According to r²SCAN, an In atom (with a share of the trapped electrons; neighbours O at 2.07, 2.14 and 2.22 Å; nearest metal Zn at 2.58 Å; 1.84 Å from the defect) at an O vacancy (charge 0; the missing O was bonded to 3 In and 1 Zn; nearest metals Zn at 1.8 Å, In at 1.8 Å, In at 2.5 Å, In at 2.7 Å and Zn at 3.8 Å) in amorphous InZnO_x (In/Zn = 2/1) (remark: such values missed their lab check, which had only other elements; a learned potential made the glass; the sign means little, as η is near 1) has a C_Q (e²qQ/h) of ¹¹⁵In of 302 MHz and an asymmetry ηQ of the quadrupole coupling tensor of 0.93.

According to LAK on r²SCAN geometries, an In atom (bonded to 5 O; 3.02 Å from the defect) at interstitial H (charge +1; as a hydroxyl; nearest metals Zn at 2.5 Å, Zn at 2.5 Å, In at 2.7 Å, In at 2.7 Å and In at 2.8 Å) in amorphous InZnO_x (In/Zn = 5/1) (remark: such values missed their lab check, which had only other elements; a learned potential made the glass) has a C_Q (e²qQ/h) of ¹¹⁵In of -240 MHz.

According to HSE06 on r²SCAN geometries, an In atom (with a share of the trapped electrons; neighbours O at 2.23, 2.27, 2.29 and 2.31 Å; nearest metal Zn at 2.93 Å; 1.93 Å from the defect) at an O vacancy with one H 2.3 Å away (charge -1; as H on metal; the missing O was bonded to 1 In and 3 Zn; the metals nearest to the vacant site are In at 1.9 Å, Zn at 2.0 Å, Zn at 2.2 Å, Zn at 2.2 Å and In at 3.0 Å) in amorphous InZnO_x (In/Zn = 1/1) (remark: such values missed their lab check, which had only other elements; a learned potential made the glass; it may ionize in a larger cell; metals trap two of the electrons, and in HSE06 such forms are almost never as stable as charge +1) has a C_Q (e²qQ/h) of ¹¹⁵In of -178 MHz and an asymmetry ηQ of the quadrupole coupling tensor of 0.28.

According to r²SCAN, an In atom (bonded to 6 O at 2.03 to 2.45 Å) in a-In–Ga–Zn–O with cation ratio In:Ga:Zn = 3:1:1 (non-defective cell, melt-quench realization 8) (remark: such values missed their lab check, which had only other elements; a learned potential made the glass) has a C_Q (e²qQ/h) of ¹¹⁵In of 187 MHz and an asymmetry ηQ of the quadrupole coupling tensor of 0.84.

At the r²SCAN level, an In atom (bonded to 5 O at 2.06 to 2.42 Å) in amorphous In-Ga oxide (In:Ga = 2:1) (defect-free, quenched sample 5) (remark: such values missed their lab check, which had only other elements; a learned potential made the glass) shows a C_Q (e²qQ/h) of ¹¹⁵In of 260 MHz and an asymmetry ηQ of the quadrupole coupling tensor of 0.46.

According to HSE06 on r²SCAN geometries, an In atom (bonded to 5 O; to 6 O without the defect; 2.45 Å from the defect) at an O vacancy (charge +2; the missing O was bonded to 3 In and 1 Ga; nearest metals In at 2.1 Å, Ga at 2.4 Å, In at 2.5 Å, In at 2.7 Å and Ga at 3.3 Å) in amorphous InGaO_x (In/Ga = 3/1) (remark: such values missed their lab check, which had only other elements; a learned potential made the glass) has a C_Q (e²qQ/h) of ¹¹⁵In of 222 MHz.

At the HSE06 on r²SCAN geometries level, an In atom (bonded to 5 O; 2.79 Å from the defect) at an O vacancy (charge +2; the missing O was bonded to 2 In and 2 Zn; nearest metals Zn at 2.2 Å, Zn at 2.7 Å, In at 2.8 Å, In at 3.0 Å and Zn at 3.1 Å) in amorphous In-Zn oxide (In:Zn = 1:2) (remark: such values missed their lab check, which had only other elements; a learned potential made the glass) shows a C_Q (e²qQ/h) of ¹¹⁵In of -135 MHz.

At the HSE06 on r²SCAN geometries level, an In atom (neighbours O at 2.05, 2.15, 2.35 and 2.47 Å; H at 1.69 Å; nearest metal Ga at 3.12 Å; 1.69 Å from the defect) at an O vacancy holding one H (charge -1; as H on metal; the missing O was bonded to 2 In and 2 Ga; nearest metals Ga at 1.6 Å, Ga at 1.7 Å, In at 2.5 Å, In at 2.9 Å and In at 3.5 Å) in a-In–Ga–Zn–O with cation ratio In:Ga:Zn = 3:2:1 (remark: such values missed their lab check, which had only other elements; a learned potential made the glass; metals trap two of the electrons, and in HSE06 such forms are almost never as stable as charge +1; includes a lasting rearrangement of the glass) shows a C_Q (e²qQ/h) of ¹¹⁵In of -484 MHz and an asymmetry ηQ of the quadrupole coupling tensor of 0.81.

At the r²SCAN level, an In atom (bonded to 5 O and 1 H; to 5 O without the defect; 2.08 Å from the defect) at an O vacancy holding two H (charge 0; as two H on metals; the missing O was bonded to 2 Ga and 1 Zn; nearest metals Ga at 1.6 Å, Ga at 2.1 Å, Zn at 2.1 Å, Ga at 3.2 Å and In at 3.5 Å) in a-In–Ga–Zn–O with cation ratio In:Ga:Zn = 10:1:1 (remark: such values missed their lab check, which had only other elements; a learned potential made the glass; includes a lasting rearrangement of the glass) shows a C_Q (e²qQ/h) of ¹¹⁵In of -226 MHz and an asymmetry ηQ of the quadrupole coupling tensor of 0.43.

At the LAK on r²SCAN geometries level, an In atom (with a share of the trapped electrons; neighbours O at 2.08, 2.15 and 2.16 Å; nearest metal Zn at 2.74 Å; 1.78 Å from the defect) at an O vacancy with one H 4.2 Å away (charge -1; as H on metal; the missing O was bonded to 1 In and 2 Ga; the metals nearest to the vacant site are Zn at 1.7 Å, In at 1.8 Å, In at 2.3 Å, In at 2.4 Å and Ga at 3.5 Å) in a-In–Ga–Zn–O with cation ratio In:Ga:Zn = 4:1:1 (remark: such values missed their lab check, which had only other elements; a learned potential made the glass; metals trap two of the electrons, and in HSE06 such forms are almost never as stable as charge +1) shows a C_Q (e²qQ/h) of ¹¹⁵In of -314 MHz and an asymmetry ηQ of the quadrupole coupling tensor of 0.51.

At the r²SCAN level, an In atom (bonded to 5 O; 2.94 Å from the defect) at an O vacancy holding two H (charge 0; as two H on metals; the missing O was bonded to 4 In; nearest metals In at 2.1 Å, In at 2.2 Å, In at 2.4 Å, In at 2.9 Å and In at 3.9 Å) in amorphous In2O3 (remark: such values missed their lab check, which had only other elements; a learned potential made the glass) shows a C_Q (e²qQ/h) of ¹¹⁵In of 258 MHz and an asymmetry ηQ of the quadrupole coupling tensor of 0.29.

According to LAK on r²SCAN geometries, an In atom (bonded to 4 O and 1 H; to 6 O without the defect; 1.99 Å from the defect) at an O vacancy holding two H (charge 0; as two H on metals; the missing O was bonded to 2 In and 1 Ga; nearest metals Ga at 1.8 Å, In at 2.1 Å, In at 2.5 Å, Ga at 3.0 Å and Zn at 3.0 Å) in a-In–Ga–Zn–O with cation ratio In:Ga:Zn = 2:3:1 (remark: such values missed their lab check, which had only other elements; a learned potential made the glass) has a C_Q (e²qQ/h) of ¹¹⁵In of -125 MHz.

According to LAK on r²SCAN geometries, an In atom (bonded to 5 O; 2.76 Å from the defect) at interstitial H (charge -1; as a hydroxyl; nearest metals In at 2.4 Å, Ga at 2.5 Å, Ga at 2.7 Å, In at 2.8 Å and In at 2.8 Å) in amorphous In-Ga-Zn oxide (In:Ga:Zn = 1:4:1) (remark: such values missed their lab check, which had only other elements; a learned potential made the glass; metals trap two of the electrons, and in HSE06 such forms are almost never as stable as charge +1; includes a lasting rearrangement of the glass) has a C_Q (e²qQ/h) of ¹¹⁵In of -180 MHz.

According to LAK on r²SCAN geometries, an In atom (bonded to 6 O; 3.69 Å from the defect) at an O vacancy holding two H (charge 0; as two H on metals; the missing O was bonded to 3 In and 1 Zn; nearest metals In at 2.0 Å, In at 2.1 Å, Zn at 2.5 Å, In at 2.6 Å and Zn at 3.2 Å) in a-In–Ga–Zn–O with cation ratio In:Ga:Zn = 2:1:3 (remark: such values missed their lab check, which had only other elements; a learned potential made the glass; the sign means little, as η is near 1) has a C_Q (e²qQ/h) of ¹¹⁵In of -182 MHz.